Relaxed structures from a DFT study of these cases:
- an O vacancy with added 2 H near the interface of Al2O3 on Ge(001)
- an O vacancy near the interface of Al2O3 on Ge(001)

They can include metastable forms and reference structures, such as a clean host or a free molecule. Learned potentials proposed many of the starting structures, and made any amorphous part.

A periodic cell (Al52Ge96H6O89, charge -2), relaxed in r2SCAN:
243
Lattice="11.3521 0 0 0 11.3521 0 0.9681 0.4424 29.8057" pbc="T T T"
O 8.542 8.778 0.078
Ge 4.44 4.26 0.419
Ge 5.069 10.583 0.438
Ge 2.174 2.04 0.475
Ge 7.487 1.426 0.709
Ge 10.6 4.865 0.762
Ge 1.073 6.54 0.823
Ge 7.482 7.47 0.86
Ge 9.904 9.734 0.904
Ge 3.31 0.281 1.824
Ge 0.306 2.966 1.848
Ge 5.949 2.928 1.901
Ge 3.093 5.721 1.933
Ge 5.834 8.798 2
Ge 8.836 5.832 2.103
Ge 0.241 8.463 2.1
Ge 8.775 0.069 2.218
Ge 1.773 10.093 3.248
Ge 4.462 7.235 3.337
Ge 10.298 1.556 3.396
Ge 1.743 4.271 3.417
Ge 7.322 4.386 3.363
Ge 4.599 1.559 3.456
Ge 10.171 7.215 3.627
Ge 7.333 9.998 3.559
Ge 0.348 0.097 4.767
Ge 8.767 2.934 4.768
Ge 5.912 5.817 4.775
Ge 3.045 8.615 4.771
Ge 5.949 0.119 4.9
Ge 3.14 2.92 4.872
Ge 0.304 5.714 4.853
Ge 8.758 8.633 4.983
Ge 10.192 4.323 6.232
Ge 4.489 10.014 6.221
Ge 1.718 1.491 6.265
Ge 7.391 1.545 6.278
Ge 4.532 4.391 6.25
Ge 1.685 7.192 6.258
Ge 7.319 7.177 6.294
Ge 10.243 10.087 6.265
Ge 8.802 0.119 7.687
Ge 0.264 2.913 7.652
Ge 5.932 2.951 7.663
Ge 8.777 5.746 7.651
Ge 3.095 5.77 7.673
Ge 5.899 8.626 7.67
Ge 11.599 8.596 7.659
Ge 3.121 11.424 7.676
Ge 4.532 1.507 9.101
Ge 10.213 1.534 9.108
Ge 1.69 4.326 9.094
Ge 7.358 4.36 9.077
Ge 4.494 7.211 9.088
Ge 10.182 7.161 9.092
Ge 1.673 10.024 9.056
Ge 7.346 10.04 9.087
Ge 3.071 2.871 10.52
Ge 8.779 2.962 10.494
Ge 11.605 5.725 10.51
Ge 5.934 5.793 10.458
Ge 3.06 8.626 10.488
Ge 8.721 8.562 10.479
Ge 5.959 11.468 10.539
Ge 11.661 11.466 10.479
Ge 4.542 4.35 11.835
Ge 10.195 10.025 11.778
Ge 1.667 7.184 11.903
Ge 4.453 10.063 11.903
Ge 1.672 1.478 12.023
Ge 7.399 1.577 11.953
Ge 10.199 4.308 11.971
Ge 7.297 7.17 11.96
Ge 3.071 5.683 13.24
Ge 11.539 8.627 13.239
Ge 8.883 11.44 13.239
Ge 5.935 3.018 13.343
Ge 5.79 8.599 13.303
Ge 8.751 5.728 13.351
Ge 11.547 2.839 13.454
Ge 3.144 11.455 13.455
Ge 7.242 10.172 14.479
Ge 1.767 4.239 14.727
Ge 10.085 7.294 14.695
Ge 1.605 9.934 14.729
Ge 4.486 1.723 14.829
Ge 4.449 7.059 14.757
Ge 7.488 4.272 14.913
Ge 10.259 1.27 14.956
Ge 6.401 0.634 15.844
Ge 11.645 5.829 15.81
Ge 2.699 8.208 16.045
Ge 8.483 8.753 15.95
Ge 8.347 2.227 16.144
Ge 6.299 6.113 16.102
Ge 3.628 3.567 16.302
Ge 0.589 11.382 16.392
H 1.602 1.166 16.578
O 7.204 7.646 16.707
O 1.354 7.033 16.849
H 10.935 5.149 17.004
H 6.123 11.333 17.182
O 9.015 9.688 17.324
O 3.431 9.059 17.373
O 2.739 2.598 17.56
O 6.085 3.156 17.652
O 6.064 6.008 17.933
O 8.72 2.322 17.986
O 11.732 10.726 18.017
Al 5.612 4.478 18.638
Al 1.045 6.71 18.603
Al 6.602 7.678 18.585
O 6.18 9.494 18.551
H 5.047 1.181 18.729
Al 4.427 9.139 18.731
Al 1.752 3.239 18.77
O 1.835 5.103 18.841
Al 7.076 2.372 18.873
Al 8.745 9.476 19.015
O 11.37 3.095 19.072
O 5.866 1.06 19.221
O 10.769 6.201 19.354
O 8.199 7.776 19.359
O 1.469 8.198 19.358
Al 11.914 9.688 19.393
Al 9.826 2.209 19.556
O 4.943 7.698 19.604
O 10.283 9.112 19.838
O 4.446 4.722 19.879
O 4.248 10.449 19.891
O 6.787 3.881 19.998
O 7.915 10.63 20.025
Al 6.123 10.791 19.982
Al 11.086 4.599 20.146
O 8.086 1.818 20.234
O 2.497 3.083 20.37
Al 2.767 4.936 20.409
Al 9.834 7.434 20.357
O 10.251 0.756 20.619
O 9.637 3.76 20.67
O 1.358 10.714 20.731
O 3.009 6.522 21.214
Al 3.07 10.524 21.176
Al 5.632 4.443 21.304
O 1.017 5.009 21.294
Al 4.521 7.532 21.335
Al 8.457 0.36 21.377
Al 8.147 3.193 21.43
Al 11.606 0.458 21.682
O 5.657 6.165 21.718
O 8.774 6.966 21.791
O 11.154 7.393 21.757
O 6.272 11.395 21.805
Al 2.715 2.408 21.982
Al 1.393 6.639 21.952
O 3.513 9.022 22.045
O 3.453 0.694 22.061
O 4.556 3.312 22.143
O 6.282 8.533 22.064
Al 7.084 6.987 22.306
O 0.963 1.908 22.372
O 7.196 4.275 22.433
O 8.569 1.779 22.519
O 8.511 10.388 22.707
Al 4.997 0.624 22.967
Al 10.007 7.123 23.083
Al 6.786 9.87 23.107
O 11.28 10.915 23.184
O 2.573 3.266 23.582
O 1.699 6.735 23.616
Al 3.873 9.131 23.799
O 5.156 10.42 23.821
Al 4.3 3.46 23.909
O 7.433 6.48 23.971
Al 9.769 10.293 24.017
Al 0.871 2.707 24.104
Al 8.816 1.891 24.224
Al 7.114 4.623 24.184
O 10.357 5.807 24.237
O 9.977 8.486 24.187
O 4.898 1.815 24.275
O 4.481 7.631 24.323
O 10.268 2.908 24.396
O 7.374 2.817 24.646
O 5.299 4.818 24.554
Al 1.051 10.958 24.607
Al 12.1 5.958 24.745
O 2.601 10.07 24.655
O 7.155 9.143 24.832
O 9.029 11.648 24.984
O 1.299 1.27 25.109
O 12.161 4.268 25.191
Al 9.937 4.406 25.4
Al 4.901 6.407 25.439
Al 7.671 7.504 25.4
O 11.199 10.1 25.592
O 8.164 4.762 25.727
Al 5.207 1.478 26.038
Al 10.712 8.303 25.968
O 11.995 7.025 26.144
O 6.607 0.401 26.174
Al 6.454 10.002 26.285
O 3.739 0.624 26.445
Al 7.312 3.284 26.409
O 9.06 7.681 26.445
Al 3.253 10.198 26.399
O 6.348 6.921 26.46
O 2.749 3.161 26.612
O 3.737 5.95 26.674
O 5.644 3.002 26.792
Al 8.412 11.729 26.752
Al 2.16 1.495 26.851
O 2.755 8.544 26.946
O 4.893 9.616 26.897
O 8.491 2.181 27.014
Al 0.895 3.87 26.977
O 10.434 4.062 27.057
O 1.709 11.01 27.244
Al 2.115 6.887 27.273
O 7.954 9.999 27.316
O 11.95 2.214 27.543
Al 11.293 10.612 27.485
O 10.012 0.43 27.569
Al 3.444 4.424 27.567
O 10.741 8.946 27.677
Al 10.148 2.303 27.822
O 1.754 5.146 27.829
Al 9.01 8.719 28.004
Al 6.433 6.843 28.278
Al 3.858 8.614 28.438
O 2.68 1.428 28.904
O 6.374 5.202 28.85
O 8.002 7.517 28.909
H 5.643 10.464 28.902
O 2.504 7.377 28.97
O 5.22 7.758 29.02
Al 2.166 11.114 29.035
O 4.016 3.903 29.216
H 10.992 5.106 29.179
O 11.798 10.846 29.33
O 3.329 9.965 29.405
O 9.65 2.607 29.488
O 7.382 0.73 29.632

A periodic cell (Al52Ge96H6O89, charge -2), relaxed in r2SCAN:
243
Lattice="11.3521 0 0 0 11.3521 0 0.9681 0.4424 29.8057" pbc="T T T"
O 8.549 8.778 0.07
Ge 4.432 4.261 0.438
Ge 5.073 10.61 0.42
Ge 2.144 2.034 0.479
Ge 7.5 1.441 0.694
Ge 10.597 4.891 0.747
Ge 1.075 6.556 0.812
Ge 7.483 7.483 0.864
Ge 9.905 9.739 0.898
Ge 3.334 0.317 1.826
Ge 5.967 2.946 1.899
Ge 0.302 3.003 1.853
Ge 3.091 5.745 1.931
Ge 5.835 8.826 1.985
Ge 8.845 5.856 2.104
Ge 0.25 8.483 2.091
Ge 8.78 0.085 2.206
Ge 1.776 10.132 3.228
Ge 4.464 7.267 3.326
Ge 10.297 1.581 3.383
Ge 1.745 4.303 3.42
Ge 7.329 4.415 3.361
Ge 4.614 1.593 3.46
Ge 7.333 10.025 3.55
Ge 10.181 7.242 3.625
Ge 0.357 0.139 4.756
Ge 8.776 2.967 4.763
Ge 5.919 5.855 4.766
Ge 3.054 8.659 4.756
Ge 5.959 0.149 4.9
Ge 3.146 2.95 4.868
Ge 0.311 5.748 4.857
Ge 8.764 8.665 4.972
Ge 4.537 4.428 6.235
Ge 10.197 4.358 6.232
Ge 1.692 7.24 6.248
Ge 4.494 10.052 6.221
Ge 10.249 10.128 6.246
Ge 1.719 1.529 6.264
Ge 7.399 1.581 6.273
Ge 7.325 7.215 6.289
Ge 8.785 5.789 7.646
Ge 0.254 8.648 7.646
Ge 8.815 0.157 7.677
Ge 0.27 2.957 7.657
Ge 5.934 2.991 7.651
Ge 3.102 5.808 7.654
Ge 5.909 8.666 7.667
Ge 3.122 11.464 7.672
Ge 4.527 1.556 9.091
Ge 10.221 1.569 9.105
Ge 1.694 4.385 9.092
Ge 7.359 4.401 9.062
Ge 4.5 7.239 9.07
Ge 10.191 7.219 9.077
Ge 1.678 10.066 9.059
Ge 7.362 10.084 9.08
Ge 5.962 0.163 10.516
Ge 3.067 2.919 10.517
Ge 8.77 2.999 10.475
Ge 5.946 5.838 10.452
Ge 11.617 5.805 10.503
Ge 3.062 8.639 10.47
Ge 8.74 8.614 10.477
Ge 11.665 11.506 10.488
Ge 4.538 4.406 11.83
Ge 10.2 10.074 11.799
Ge 7.386 1.62 11.937
Ge 10.192 4.376 11.918
Ge 1.658 7.259 11.939
Ge 4.472 10.068 11.854
Ge 1.674 1.535 12.028
Ge 7.31 7.219 11.956
Ge 8.9 11.534 13.23
Ge 5.969 3.111 13.331
Ge 3.136 5.796 13.256
Ge 8.758 5.775 13.34
Ge 5.81 8.643 13.306
Ge 11.592 8.753 13.311
Ge 11.466 2.886 13.414
Ge 3.128 11.399 13.391
Ge 7.299 10.2 14.466
Ge 1.662 4.41 14.611
Ge 4.623 1.583 14.659
Ge 10.102 7.349 14.68
Ge 4.425 7.189 14.827
Ge 7.532 4.304 14.939
Ge 1.539 10.157 14.883
Ge 10.379 1.21 14.976
H 1.69 1.548 15.436
Ge 2.768 2.603 15.822
Ge 6.473 0.629 15.866
Ge 11.586 5.889 15.889
Ge 8.512 8.781 15.965
Ge 8.434 2.221 16.117
Ge 6.317 6.162 16.083
Ge 2.577 8.286 16.11
O 7.228 7.655 16.708
Ge 0.745 11.459 16.939
H 10.882 5.088 17.001
O 1.246 7.059 16.979
H 6.033 11.331 17.16
O 9.003 9.705 17.361
O 3.313 8.937 17.546
O 2.776 2.585 17.587
O 6.065 3.207 17.642
O 6.005 6.031 17.908
O 8.728 2.332 17.987
O 11.928 10.074 18.035
O 6.152 9.491 18.533
Al 6.579 7.678 18.59
H 5.043 1.208 18.704
Al 5.653 4.5 18.674
Al 1.007 6.611 18.695
Al 7.076 2.387 18.841
Al 1.754 3.226 18.78
O 1.884 5.061 18.826
Al 4.425 9.116 18.784
Al 8.749 9.444 19.044
O 11.37 3.087 19.096
O 5.863 1.071 19.193
O 10.694 6.122 19.346
O 8.169 7.748 19.363
Al 9.818 2.19 19.556
Al 11.933 9.442 19.623
O 4.976 7.691 19.658
O 1.426 7.893 19.809
O 4.463 4.682 19.893
O 10.237 9.041 19.919
O 4.246 10.449 19.917
O 6.818 3.884 20.005
O 7.896 10.601 20.029
Al 6.111 10.806 19.969
O 8.07 1.794 20.226
Al 11.062 4.562 20.186
O 2.502 3.054 20.377
Al 2.784 4.911 20.435
Al 9.755 7.352 20.375
O 10.252 0.721 20.596
O 9.637 3.71 20.711
O 1.355 10.629 20.804
O 1.028 5.061 21.24
Al 3.084 10.501 21.217
Al 5.637 4.402 21.321
O 3.092 6.437 21.301
Al 8.429 0.332 21.38
Al 8.139 3.152 21.441
Al 4.547 7.488 21.383
Al 11.59 0.434 21.688
O 5.673 6.114 21.743
O 11.05 7.356 21.739
Al 1.387 6.783 21.776
O 8.718 6.889 21.811
O 6.269 11.391 21.802
Al 2.722 2.379 21.984
O 3.451 0.672 22.085
O 6.259 8.491 22.108
O 3.512 8.988 22.058
O 4.569 3.255 22.151
O 0.96 1.885 22.363
Al 7.062 6.95 22.35
O 8.578 1.74 22.523
O 7.185 4.214 22.457
O 8.492 10.359 22.714
Al 5.004 0.611 22.979
Al 9.977 7.088 23.088
Al 6.777 9.838 23.126
O 11.259 10.9 23.192
O 1.58 6.849 23.494
O 2.575 3.243 23.573
Al 3.864 9.099 23.811
O 5.152 10.398 23.823
Al 4.298 3.431 23.916
O 7.414 6.444 24.007
Al 9.755 10.263 24.021
Al 0.871 2.696 24.095
Al 8.827 1.865 24.23
Al 7.11 4.583 24.201
O 10.341 5.783 24.238
O 9.947 8.457 24.194
O 4.902 1.792 24.296
O 4.468 7.597 24.338
O 10.276 2.891 24.4
O 5.296 4.784 24.57
Al 1.045 10.938 24.604
O 7.381 2.779 24.664
Al 12.114 5.97 24.658
O 2.602 10.06 24.655
O 7.152 9.118 24.85
O 9.029 11.622 24.992
O 1.304 1.253 25.096
O 0.837 4.28 25.155
Al 9.939 4.4 25.394
Al 7.679 7.481 25.419
Al 4.916 6.379 25.451
O 11.201 10.069 25.589
O 8.163 4.732 25.739
Al 10.724 8.268 25.96
Al 5.216 1.459 26.056
O 12.021 6.999 26.102
O 6.614 11.731 26.194
Al 6.462 9.98 26.304
Al 7.324 3.256 26.424
Al 3.254 10.186 26.397
O 3.743 0.609 26.457
O 6.352 6.909 26.479
O 9.072 7.648 26.458
O 2.769 3.149 26.599
O 3.753 5.93 26.689
Al 2.162 1.485 26.83
O 5.657 2.978 26.819
Al 8.423 11.708 26.762
Al 0.907 3.874 26.943
O 2.759 8.531 26.937
O 4.894 9.601 26.906
O 8.507 2.159 27.025
O 10.451 4.056 27.041
O 1.71 10.999 27.234
Al 2.124 6.868 27.257
O 7.968 9.975 27.326
O 11.964 2.214 27.516
Al 11.299 10.582 27.476
O 10.031 0.412 27.566
Al 3.451 4.403 27.579
O 10.759 8.912 27.674
Al 10.169 2.292 27.811
O 1.762 5.129 27.829
Al 9.026 8.692 28.007
Al 6.433 6.839 28.294
Al 3.866 8.606 28.43
O 2.667 1.419 28.915
O 6.347 5.196 28.855
O 8.01 7.501 28.921
H 5.623 10.509 28.884
O 2.516 7.365 28.957
O 5.231 7.768 29.036
Al 2.166 11.101 29.023
O 4.003 3.874 29.248
H 10.989 5.123 29.165
O 11.801 10.831 29.32
O 3.331 9.957 29.397
O 9.677 2.609 29.478
O 7.389 0.753 29.615

A periodic cell (Al52Ge96H6O89), relaxed in r2SCAN:
243
Lattice="11.3521 0 0 0 11.3521 0 0.9681 0.4424 29.8057" pbc="T T T"
O 8.517 8.724 0.073
Ge 4.983 10.587 0.409
Ge 2.029 1.956 0.533
Ge 4.371 4.233 0.498
Ge 7.438 1.44 0.64
Ge 10.567 4.905 0.731
Ge 1.054 6.558 0.807
Ge 7.438 7.446 0.848
Ge 9.859 9.706 0.873
Ge 3.336 0.338 1.9
Ge 5.962 2.951 1.914
Ge 0.273 3.062 1.914
Ge 3.056 5.765 1.95
Ge 5.808 8.827 1.964
Ge 8.754 0.098 2.141
Ge 8.832 5.874 2.119
Ge 0.223 8.489 2.076
Ge 1.728 10.152 3.218
Ge 4.44 7.29 3.322
Ge 10.248 1.587 3.367
Ge 7.315 4.433 3.372
Ge 4.618 1.629 3.5
Ge 1.737 4.342 3.459
Ge 7.315 10.05 3.513
Ge 10.17 7.263 3.63
Ge 0.33 0.18 4.756
Ge 8.78 3.006 4.78
Ge 5.909 5.896 4.768
Ge 3.062 8.72 4.757
Ge 5.971 0.171 4.9
Ge 3.145 2.992 4.897
Ge 0.3 5.784 4.873
Ge 8.75 8.705 4.955
Ge 10.196 4.402 6.246
Ge 1.677 7.29 6.239
Ge 4.498 10.101 6.224
Ge 10.227 10.165 6.243
Ge 1.697 1.574 6.257
Ge 7.395 1.608 6.276
Ge 4.536 4.48 6.252
Ge 7.317 7.261 6.279
Ge 3.111 0.164 7.648
Ge 8.783 5.847 7.638
Ge 8.82 0.21 7.698
Ge 0.27 3.009 7.666
Ge 5.959 3.05 7.662
Ge 3.111 5.888 7.67
Ge 0.253 8.709 7.655
Ge 5.911 8.711 7.666
Ge 4.511 1.606 9.056
Ge 10.227 1.629 9.117
Ge 1.687 4.452 9.095
Ge 7.396 4.456 9.071
Ge 4.514 7.309 9.092
Ge 10.179 7.28 9.075
Ge 1.695 10.122 9.051
Ge 7.353 10.125 9.087
Ge 5.971 5.894 10.447
Ge 5.944 0.234 10.492
Ge 11.678 0.203 10.47
Ge 3.091 2.991 10.513
Ge 8.81 3.075 10.504
Ge 11.622 5.897 10.514
Ge 3.081 8.727 10.485
Ge 8.751 8.676 10.512
Ge 4.555 4.476 11.815
Ge 10.201 10.171 11.808
Ge 7.351 1.696 11.89
Ge 1.665 7.369 11.943
Ge 4.481 10.155 11.883
Ge 1.662 1.597 12
Ge 10.246 4.46 11.954
Ge 7.315 7.257 11.977
Ge 8.878 0.309 13.173
Ge 3.14 5.864 13.204
Ge 5.966 3.162 13.319
Ge 5.845 8.732 13.321
Ge 11.558 8.829 13.338
Ge 11.53 2.953 13.444
Ge 8.786 5.827 13.383
Ge 3.11 11.503 13.408
Ge 7.381 10.257 14.447
Ge 1.808 4.43 14.636
Ge 4.602 1.652 14.664
Ge 10.14 7.395 14.723
Ge 4.49 7.187 14.761
Ge 10.413 1.207 14.893
Ge 7.54 4.303 14.942
Ge 1.604 10.157 14.904
Ge 6.442 0.633 15.838
Ge 11.654 5.891 15.85
Ge 8.57 8.848 16.005
Ge 3.395 3.192 16.103
Ge 6.355 6.177 16.063
Ge 2.65 8.223 16.096
Ge 8.458 2.172 16.177
O 7.352 7.636 16.665
O 4.713 4.061 16.923
H 10.924 5.094 16.946
O 1.324 7.053 16.928
H 5.835 11.213 16.972
Ge 1.341 11.154 17.149
H 11.706 0.954 17.278
O 2.366 2.555 17.369
O 8.989 9.801 17.407
O 3.309 8.722 17.604
H 2.769 11.45 17.616
O 6.05 6.094 17.868
O 8.689 2.315 18.075
O 0.702 9.823 18.07
O 6.093 9.421 18.284
Al 5.294 4.612 18.454
Al 6.657 7.679 18.555
Al 1.704 3.286 18.75
Al 1.048 6.652 18.682
O 5.94 1.124 18.835
O 1.902 5.103 18.82
Al 4.429 8.998 18.807
O 11.321 3.227 19.02
Al 7.157 2.263 19.06
Al 8.803 9.535 19.106
O 10.712 6.185 19.318
O 8.215 7.833 19.366
Al 6.087 10.873 19.38
O 6.569 3.848 19.48
Al 9.902 2.217 19.574
O 5.103 7.672 19.699
Al 11.991 9.414 19.725
O 4.374 4.73 19.877
O 1.47 7.847 19.897
O 4.341 10.413 19.859
O 10.27 9.111 19.982
O 7.755 10.63 20.018
Al 11.069 4.633 20.18
O 2.46 3.051 20.338
O 10.472 0.759 20.361
Al 9.781 7.4 20.378
O 8.078 1.833 20.475
Al 2.744 4.925 20.484
O 9.742 3.687 20.813
O 1.443 10.612 20.82
Al 5.696 4.312 21.12
O 1.034 5.114 21.239
Al 3.19 10.49 21.193
O 3.144 6.425 21.369
Al 4.633 7.428 21.415
Al 11.596 0.423 21.641
Al 8.105 11.579 21.568
O 5.779 6.006 21.657
O 11.069 7.392 21.732
Al 8.494 2.969 21.784
O 8.76 6.848 21.784
Al 1.428 6.856 21.755
Al 2.764 2.331 21.924
O 3.539 8.958 22.031
O 3.529 0.645 22.083
O 4.636 3.216 22.066
O 6.206 8.399 22.187
O 6.409 11.464 22.199
O 7.27 4.086 22.302
Al 7.105 6.902 22.311
O 1.005 1.837 22.358
O 8.896 1.487 22.662
O 8.472 10.143 22.685
Al 4.987 0.544 23.128
Al 10.016 7.041 23.071
O 11.249 10.842 23.145
Al 6.718 9.77 23.197
O 2.622 3.227 23.505
O 1.562 6.899 23.492
Al 4.346 3.401 23.821
Al 3.797 8.99 23.803
Al 9.751 10.158 23.945
O 5.068 10.29 23.916
O 7.443 6.37 23.962
Al 0.931 2.659 24.059
Al 7.129 4.521 24.082
O 10.385 5.716 24.198
O 9.967 8.379 24.208
Al 8.91 1.746 24.401
O 4.858 1.783 24.364
O 10.322 2.851 24.412
O 4.41 7.498 24.365
O 7.402 2.712 24.52
O 5.338 4.72 24.529
Al 0.804 5.93 24.631
Al 1.027 10.876 24.557
O 2.562 9.981 24.657
O 7.11 9.023 24.887
O 9.028 11.433 25.006
O 1.33 1.195 25.061
O 0.915 4.239 25.14
Al 9.958 4.369 25.367
Al 7.67 7.385 25.407
Al 4.907 6.279 25.454
O 11.229 10.004 25.592
O 8.175 4.657 25.655
Al 10.731 8.199 25.949
Al 5.2 1.408 26.102
O 12.028 6.922 26.107
O 6.596 11.651 26.206
Al 7.343 3.181 26.293
Al 6.417 9.894 26.319
O 9.067 7.555 26.446
Al 3.228 10.116 26.378
O 3.732 0.541 26.489
O 6.346 6.813 26.481
O 8.608 2.062 26.716
O 2.777 3.071 26.673
O 3.76 5.838 26.724
Al 8.415 11.569 26.738
Al 2.135 1.41 26.777
O 5.735 2.899 26.847
Al 0.917 3.82 26.927
O 10.464 4.024 27.015
O 2.741 8.471 26.956
O 4.86 9.548 26.973
O 1.695 10.941 27.238
Al 2.125 6.802 27.26
O 7.924 9.877 27.352
Al 11.275 10.512 27.447
O 11.94 2.141 27.466
O 9.987 11.682 27.601
Al 10.154 2.23 27.722
Al 3.426 4.337 27.651
O 10.734 8.842 27.668
O 1.749 5.062 27.87
Al 9.006 8.592 27.978
Al 6.395 6.78 28.295
Al 3.873 8.574 28.432
O 6.213 5.149 28.879
O 8 7.403 28.926
H 5.497 10.549 28.863
O 2.592 1.34 29.001
O 2.545 7.289 28.964
Al 2.134 11.013 29.011
O 5.249 7.761 29.067
H 10.945 5.075 29.166
O 9.506 2.613 29.325
O 11.771 10.757 29.305
O 3.929 3.762 29.378
O 3.292 9.882 29.454
O 7.278 0.759 29.629
